Calculated properties

According to transition-state theory on optB88-vdW//r²SCAN+rVV10, (2,4-dimethylpentadienyl)(ethylcyclopentadienyl)ruthenium adsorbed on a full inhibitor layer of (dimethylamino)trimethylsilane (bound by SiMe3(NMe2) → SiC5H14N* + ½ H2; 1.9 per nm²), less one molecule per cell, on bare Ru(0001) (1.57 nm² cell) (remark: not checked against measurements; with estimated vibrations) has an Arrhenius activation energy Ea,des for desorption of the intact molecule, T = 250 °C of 1.21 eV, a base-10 logarithm of the rate constant for desorption of the intact molecule in s⁻¹ at 150 °C of 4.5, a base-10 logarithm of the rate constant for desorption of the intact molecule in s⁻¹ at 250 °C of 7.3 and a base-10 logarithm of the rate constant for desorption of the intact molecule in s⁻¹ at 350 °C of 9.1.
At the transition-state theory on r²SCAN+rVV10 level, methoxo(methyl)bis(methylcyclopentadienyl)hafnium adsorbed on a full inhibitor layer of acetic acid (bound by AcOH + OH* → C2H3O2* + H2O; 3.4 per nm²) on OH-terminated amorphous SiO₂ (4.1 OH nm⁻²) (A = 1.45 nm² per cell) (remark: not checked against measurements; one patch of a glass that a learned potential made; the slab has a lower form; with estimated vibrations) shows an Arrhenius activation energy Ea,des for desorption of the intact molecule, T = 250 °C of 0.75 eV, a log10 of the pre-exponential for desorption of the adsorbed molecule without reaction, in s⁻¹, at 250 °C of 18.8, a base-10 logarithm of the rate constant for desorption of the intact molecule in s⁻¹ at 150 °C of 9.7, a base-10 logarithm of the rate constant for desorption of the intact molecule in s⁻¹ at 250 °C of 11.5 and a base-10 logarithm of the rate constant for desorption of the intact molecule in s⁻¹ at 350 °C of 12.6.
At the transition-state theory on optB88-vdW//r²SCAN+rVV10 level, bis(ethylcyclopentadienyl)ruthenium adsorbed on a full inhibitor layer of 1,3-dimethylimidazol-2-ylidene (bound by IMe → C5H7N2* + ½ H2; 3.4 per nm²), less one molecule per cell, on clean TiN(100) surface (A = 1.78 nm² per cell) (remark: not checked against measurements; with estimated vibrations) shows an Arrhenius activation energy Ea,des for desorption of the intact molecule, T = 250 °C of 1.05 eV, a base-10 logarithm of the rate constant for desorption of the intact molecule in s⁻¹ at 150 °C of 5.7, a base-10 logarithm of the rate constant for desorption of the intact molecule in s⁻¹ at 250 °C of 8.1 and a base-10 logarithm of the rate constant for desorption of the intact molecule in s⁻¹ at 350 °C of 9.7.
According to transition-state theory on optB88-vdW//r²SCAN+rVV10, MoCl5 adsorbed on a full inhibitor layer of butylsilane (bound by SiH3(nBu) + H* → SiC4H11* + H2; 2.7 per nm²), less one molecule per cell, on OH-terminated amorphous Al₂O₃ (7.2 OH nm⁻²) (A = 1.11 nm² per cell) (remark: not checked against measurements; one patch of a glass that a learned potential made; the slab has a lower form; with estimated vibrations) has an Arrhenius activation energy Ea,des for desorption of the intact molecule, T = 400 °C of 1.29 eV, a base-10 logarithm of the rate constant for desorption of the intact molecule in s⁻¹ at 250 °C of 5.8, a base-10 logarithm of the rate constant for desorption of the intact molecule in s⁻¹ at 400 °C of 8.5 and a base-10 logarithm of the rate constant for desorption of the intact molecule in s⁻¹ at 550 °C of 10.3.